r2SCAN predicts that La5Pt4Au [No. 71] has a mean Bader basin volume (La) of 22.1 Å³, a mean Bader basin volume (Pt) of 33.0 Å³ and a mean Bader basin volume (Au) of 33.9 Å³.
r2SCAN predicts that FeCu2Al3 [No. 123] has a mean Bader basin volume (Fe) of 19.3 Å³, a mean Bader basin volume (Cu) of 17.4 Å³ and a mean Bader basin volume (Al) of 6.9 Å³.